[HSE06] Tm2SnS5 [Imm2]: volume = 25.6 Å³ per atom